Calculated properties

[DFT-PBEsol] cubic ZnBa (Pm-3m), (110) surface, 16.9 Å film: surface energy = 0.5 J/m2
[SOGGA] monoclinic Bi4Ga4CdS (Cm), neutral vacant Bi site (site 3 of 4), 30-atom cell, from the pure elements (remark: doubtful: it includes the strain energy of another functional's geometry): E_form = 1.7 eV
[DFT (r2SCAN)] monoclinic GaSr2SbP (P2_1/m), (010) surface, 8.8 Å film: surface energy = 0.5 J/m2
[DFT (r2SCAN)] orthorhombic CrSc2SbO8 (Cmmm), Ca replacing Sc, 1 in 8 (remark: doubtful: the moment doesn't fit the electron count, so bands are partly filled on this k-mesh): cell spin magnetic moment = 3.904 Bohr magnetons, largest local spin magnetic moment μ_spin = 1.049 Bohr magnetons
[DFT-PBEsol] Pt3Ni2Au (P4/mmm), (110) surface, 3.9 Å film: nearest-neighbor distance averaged over all atoms = 2.541 Å, height difference between the highest and lowest nuclei in the film = 2.202 Å, separation of the closest pair of atoms = 2.486 Å
[DFT (r2SCAN)] CaGe2O5 (Pbam), Cu substituting for Ge (5-fold site), 1 in 8: substitution energy = 5.0 eV
[hybrid DFT (HSE06)] tetragonal HgFr2F2Cl2 (I4/mmm), (100) surface, 9.9 Å film: surface energy = 0.1 J/m2
[DFT (r2SCAN)] Hf4TiC5 (I4/m), (100) surface, 10.8 Å film: work function = 3.8 eV